Calculations on an extra Ag atom in hydrogenated amorphous silicon nitride (SiN:H) with 20% H (charge +1, mean over cells) with r²SCAN (remark: not checked against measurements; the glass is a bond-switching model; the guest binds to a flaw of the glass in some cells) yield a barrier for 10 Å migration out of its deepest site of 1.12 eV.

With DD-PBE0 on r2SCAN geometries, we obtain for interstitially incorporated Co in amorphous TeO₂ (q = +2 e, averaged over the simulation cells) (remark: not checked against measurements; a learned potential made the glass) a barrier for 10 Å migration out of its deepest site of 1.60 eV.